Formula  Symmetry  System  Method  Remark  Result  lab value
WMoS2Se2  Cm  sheet, 2 layers  PBE+D3(BJ)  -  average nearest-neighbor distance 2.444 Å; thickness excluding van der Waals radii 9.759 Å; mean interlayer d-spacing 6.243 Å  -
IrAgTe<sub>4</sub>  P2<sub>1</sub>/c, monoclinic  -  PET-MAD-S 1.6 (machine-learned potential)  -  lowest q = 0 optical phonon frequency ν<sub>opt</sub> (minus sign if imaginary) 26.62 cm^-1  -
HfSeTe  P3m1  sheet, 5 layers  PBE+D3(BJ)  -  near-Fermi-level density of states (DOS, window half-width ≈ 0.2 eV) 0.219 states/eV per atom  -
W<sub>3</sub>S<sub>4</sub>Se<sub>2</sub>  P3m1, trigonal  Se<sub>i</sub>[0] center, 36 atoms per supercell, pure elements as reference  SevenNet-l3i5+D3(BJ) (machine-learned potential)  -  E<sub>f</sub> 2.88 eV  -
RuCuAl<sub>4</sub> (100)  I422, tetragonal  11.9 Å thick film  DFT (LDA)  doubtful: it includes the strain energy of another functional's geometry  surface energy per unit area 1.91 J m-2  -
MgSiO<sub>3</sub>  R3c, rhombohedral  -  HSE06@PBE  -  calculated electronic band gap 7.55 eV  MgSiO3 (enstatite, Pbca): band gap = 8.8 eV (300 K, normal-incidence specular reflectance)
Mg<sub>3</sub>Cd<sub>3</sub>SeTe<sub>5</sub>  P3m1, trigonal  Cd<sub>Te</sub>[0] center (site 1 of 5), calculated in a cell of 36 atoms  DFT-PBEsol  doubtful  net magnetic moment of the simulation cell (spin only) 0.445 μ_B; largest local spin magnetic moment μ<sub>spin</sub> 0.046 μ_B  -
MnP-type NiSi  Pnma  (001) surface, 11.2 Å film  DFT-PBE  -  average nearest-neighbor distance 2.284 Å; slab thickness between the outermost nuclei 9.881 Å; shortest interatomic distance 2.256 Å  -
VTaO<sub>4</sub>  Pmma, orthorhombic  -  DFT-PBEsol  -  magnetization M 0.33 μB/atom  -
ordered Sn<sub>0.5</sub>Ge<sub>0.5</sub>Se<sub>2</sub>  C2/m, monoclinic  2D sheet, 2 layers thick  PBE+D3(BJ)  doubtful: the gap is so narrow that the bands may be crossed or inverted  calculated electronic band gap 0.05 eV  -
TiSiO<sub>4</sub>  C2, monoclinic  P<sub>O</sub> center (site 4 of 5), substitution level 1/24  DFT-PBE  -  unit-cell edge length a 9.601 Å; cell length b 5.186 Å; c-axis length 9.165 Å; mean distance between the dopant and its 2 nearest neighbours 2.245 Å; relative change in volume per atom 0.623 %  -
Be3La2As3P  Amm2  -  AM05  doubtful: it includes the strain energy of another functional's geometry  energy relative to the composition-weighted average of Be<sub>3</sub>La<sub>2</sub>P<sub>4</sub> and Be<sub>3</sub>La<sub>2</sub>As<sub>4</sub> in their P-6m2 forms -0.598 meV atom⁻¹  -
Ga2Al3P5  Cm  (010) surface, 3.9 Å film  DFT (LDA)  doubtful: it includes the strain energy of another functional's geometry  surface energy per unit area 0.85 J m-2  -
Ru<sub>3</sub>IrO<sub>8</sub>  Pmmm, orthorhombic  N<sub>O</sub> center (site 2 of 4), 12.5% N doping  DFT-PBE  -  unit-cell edge length a 3.123 Å; cell length b 6.416 Å; c-axis length 6.415 Å; mean distance between the dopant and its 3 nearest neighbours 1.934 Å; relative change in volume per atom -0.015 %  -
MgLiSn (110)  F-43m, cubic  4.5 Å thick film  AM05  -  near-Fermi-level density of states (DOS, window half-width ≈ 0.2 eV) 0.793 states/eV per atom  -
Fe<sub>2</sub>As  P4/nmm, tetragonal  -  DFT-PBEsol  -  unit-cell edge length a 3.573 Å; c-axis length 5.760 Å; ρ 8.430 g/cc; average nearest-neighbor distance 2.359 Å; shortest interatomic distance 2.357 Å  a = 3.627, c = 5.973 Å (Cu2Sb type)
ordered LiCl<sub>0.75</sub>Br<sub>0.25</sub> (010)  C2/m, monoclinic  7.3 Å thick film  DFT-PBE  -  ionization potential 6.73 eV  -
InAl2Sb3  Imm2  (010) surface, 6.7 Å film  DFT-r2SCAN  -  surface energy per unit area 0.65 J m-2  -
ferroelectric orthorhombic HfO<sub>2</sub> (100)  -  5.3 Å thick film  HSE06@PBE  -  conduction band minimum below the vacuum level 2.60 eV  HfO2 (phase not stated): electron affinity = 2.5 eV
defect chalcopyrite CdIn2Se4  I-4  -  DFT-PBEsol  -  electron effective mass 0.10 mₑ  CdIn2Se4 (α, P-42m): electron mass = 0.15 m_e (300 K, thermoelectric power)
ordered Si<sub>0.75</sub>Ge<sub>0.25</sub>  P-4m2, tetragonal  -  MACE-MPA-0 (machine-learned potential)  -  K<sub>0</sub> 80 GPa  -
ε-InSe  P-6m2, hexagonal  -  r2SCAN+rVV10  doubtful: it includes the strain energy of another functional's geometry  enthalpy of formation -0.65 eV per atom  InSe (phase not stated): formation enthalpy = -118 kJ/mol, or -0.6115 eV/atom (298.15 K)
Ba2TiMnSb4  I-4m2  -  DFT-r2SCAN  doubtful: it includes the strain energy of another functional's geometry  enthalpy of formation -0.80 eV per atom  -
NiPd  P4mm  Ag substituting for Pd (site 2 of 3), 16.7% Ag  DFT (LDA)  -  near-Fermi-level density of states (DOS, window half-width ≈ 0.4 eV) 1.423 states/eV per atom; net magnetic moment of the simulation cell (spin only) 5.179 μ_B; largest local spin magnetic moment μ<sub>spin</sub> 0.717 μ_B  -